| formula | system | method | remark | result |
|---|---|---|---|---|
| bare (0001) surface of α-Al2O3 | reaction SiCl3* → SiCl2* + Cl* (further dissociation; following Si2Cl6 → SiCl3* + SiCl3*; the grafted Si is bonded to one O of the surface; SiCl3 = trichlorosilyl), 1.37 nm² cell | r2SCAN+rVV10 | the initial surface has a lower form | ZPE(final state) − ZPE(initial state) 0.01 eV |
| β-Si3N4(0001) surface with 6.0 NH2 groups and 6.0 NH groups per nm² | etch step (*N)2(*NH)Sn(NH2) + HCl(g) → (*N)2(*NH)SnCl + NH3(g) (HCl replacing NH2; Sn in place of the reacting Si atom), 1.50 nm² cell | r2SCAN+rVV10 | - | ZPE contribution to the overall reaction energy (reactants and products both separated) 0.08 eV |
| (2×1)-reconstructed Si(100) carrying one I on every dimer atom | etch step (*Si)2(*SiI)SiI + Br(g) → (*Si)2SiIBr + *SiI• (Br• breaking the Si-Si dimer bond), 1.18 nm² cell | r2SCAN+rVV10 | a ligand bridges two atoms, which the equation doesn't show; includes the strain of a crowded layer; without the halogen atom's spin-orbit coupling | ZPVE correction to ΔE_rxn (product relative to separated reactants) 0.01 eV |
| Ge(111) whose top-layer Ge atoms each carry one Br | etch step F2(g) → 2 F (together on the site's own Ge), with the surface's Ge-Ge (the named bond) and Ge-Ge (the named bond) parted, which frees GeBr2F2 (the first reaction of F2 near the Ge-Ge back bond of (*Ge)2GeBr2; once the site has reacted with 1 Br2), 1.25 nm² cell | r2SCAN+rVV10 | an adsorbed atom starts beneath the surface; includes the strain of a crowded layer | ZPVE correction to ΔE_rxn (product relative to separated reactants) 0.05 eV |
| H-terminated Ge(001)-(2×1) | reaction GeH3(g) + H* → GeH4(g) (abstraction by a radical) at a surface Sn atom next to Ge, 2.56 nm² cell | r2SCAN+rVV10 | - | ΔE_ZPE of the overall reaction, from separated reactants to separated products 0.09 eV |
| amorphous SiO2 (densified) | reaction Si-O + NH3 → Si-NH2 + H-O of one molecule with one Si-O bond, at one 1.61 Å bond picked as typical, with the attacked Si bonded to 4 O, and the leaving O to 2 Si at an angle of 148° to the bond | r2SCAN+rVV10 | the glass is a bond-switching model; other bonds change too | ΔZPE of reaction (vs. free molecule + bare glass) 0.14 eV |
| a-La2O3 | reaction La-O + HBr → La-Br + H-O of one molecule with one La-O bond, at one 2.53 Å bond picked for a low transition state, with the attacked La bonded to 6 O, and the leaving O to 4 La at angles of 98°, 106° and 139° to the bond | r2SCAN+rVV10 | a learned potential made the glass; other bonds change too; the molecule falls apart with no barrier; the attacked bond doesn't fully break; includes a lasting rearrangement of the glass | ΔZPE of reaction (vs. free molecule + bare glass) 0.16 eV |
| clean AlAs(001) in its c(4×4)-β reconstruction | reaction PH2C(CH3)3(g) → PHC(CH3)3* + H* (dissociative adsorption) at the two atoms of one dimer (bare As and bare As), the dimer is the middle one of its block, 1.28 nm² cell | r2SCAN+rVV10 | other bonds change too | ZPVE correction to the reaction energy from separated reactants to the product -0.04 eV |